Within vdW-DF3-opt2, orthorhombic ScNiP(010) surface (Pnma, orthorhombic) (7.4-Å-thick slab) is found to have a calculated band gap E$_g$ of 0.0 eV. A Fe substitutional on Co in trigonal TiCo$_2$P$_2$ (P$\bar{3}$m1, trigonal) (doped with 8.33% iron) was studied in LAK, where its mean density of states in a window of roughly ±0.4 eV centred on E$_F$ equals 0.685 states/eV per atom.